Computed values

When RbPt4Sn12 (Im-3) is calculated with r²SCAN, the volume per atom is 25.4 Å3/atom. When BaSnSb2 (Pnma) is calculated with r2SCAN+rVV10, with independent particles, the extinction coefficient k of the film at 193 nm is 1.93 and the thin-film refractive index (n) at λ = 193 nm is 0.83. We ran phonons alone in r2SCAN, at 300 K on rock-salt LaO (Fm-3m) and found that its r2SCAN electron mean free path at room temperature, including any spin-orbit correction is 2.9 nm and its phonon-limited electrical resistivity at room temperature is 32.19 micro-ohm cm. Experiment gives it a resistivity of 270 μΩ cm (NaCl type, 300 K). We ran AMSET without the carriers' screening of phonons (r2SCAN's bands fitted to HSE06's, with spin-orbit coupling) on Ag2MgGeTe4 (I-4) and found that its Seebeck coefficient calculated with AMSET at 600 K and an electron concentration of 10¹⁹ cm⁻³ is -317 uV/K and its 1/τ_POP (electrons, pure crystal, 600 K) is 45.3 per ps.